Calculated properties

| Formula | Space group | Case | Functional | Remark | Result |
|---|---|---|---|---|---|
| HgI₃Li | Cmc2₁, no. 36 | - | r2SCAN+rVV10 | - | monolayer thickness t (top to bottom atomic plane) 8.24 Å; bulk layer spacing d 10.96 Å; shortest interatomic distance between layers 4.22 Å |
| WRu3 | Pmm2 | (001) surface, ending in Ru over W and, on the other side, ending in Ru over Ru and W | r2SCAN | - | mean E_surf 2.75 J/m^2; average isotropic surface stress (positive = tensile) 3.8 N/m |
| AgNiS₃Sb | P2₁2₁2₁, no. 19 | - | r2SCAN with HSE06 band edges | - | p-type Fermi-level pinning energy relative to the valence band maximum 0.51 eV; n-type doping limit below the CBM 0.37 eV |
| Cr2C | Pnnm | (101) surface, ending in Cr over C | r2SCAN | - | specific surface energy 2.41 J/m^2 |
| Te2Se | P63mc | Sb on Se's site, in the growth that favours it most | r2SCAN+rVV10 with HSE06 band edges | further charges may be stable | E_form (E_F at midgap) 1.36 eV |
| Heusler AlCu₂Zr | - | neutral vacancy on the Cu sublattice, Cu-rich | r2SCAN | - | defect formation energy 0.48 eV |
| rutile GeO₂ | - | migration of the Ta interstitial, q = +3 | r2SCAN | - | E_mig along [0 0 1] 2.90 eV; 3D migration energy E_m (upper bound) 2.96 eV |
| Ba3Sr3Sb2N2 | P63/mmc | Pr on Sr's site | r2SCAN+rVV10 with HSE06 band edges | - | non-4f unpaired-electron count for net charge +1 0.00; non-4f unpaired-electron count for net charge 0 1 |
| BaNbO3 | P63/mmc | (10-10) surface, ending in half a plane of Ba2O2 over 2 O | r2SCAN | The ionisation energy lies outside the usual range, so it may be wrong | calculated surface band gap 0.10 eV |
| C₂H₆K₃O₈P(100) surface | P1̄, no. 2 | top layer H, then half a layer of O and K, from the bulk band edges | r2SCAN+rVV10 | - | EA -0.27 eV |
| As₇In₈P(110) surface | F4̄3m, no. 216 | top layer In₄As₃P, then In₄As₄, from the bulk band edges | r2SCAN+rVV10 | - | EA 4.89 eV |
| chalcopyrite GeP₂Zn | - | P-on-Zn antisite | r2SCAN with HSE06 band edges | - | luminescence band width at 300 K for capture of a hole by the defect with charge 0 0.35 eV |
| Mg2Ni3Si | R-3m | (0001) surface, ending in Si over Mg | r2SCAN | - | work function φ 4.14 eV |
| FeO₆Sr₃Y(112̄0) surface | R3̄c, no. 167 | top layer 2 Sr, then 2 O, from the bulk band edges | HSE06 | - | ionization energy 4.13 eV |
| Nb₅Ni₄P₄ | I4/m, no. 87 | - | r2SCAN | - | volume 13.3 Å3/atom |
| Zr3Al3N | Fd-3m | neutral Zr vacancy, Zr-rich | r2SCAN | - | defect formation energy 3.79 eV |